Crystal  Space group  Functional  Remark  Result
LaBiFeAlO6  R3  r2SCAN meta-GGA  not the ground state  maximum site-projected spin moment 4.046 μB
ScPtP  F-43m  TM  doubtful: the gap is so narrow that the bands may be inverted  CBM effective mass 0.07 m0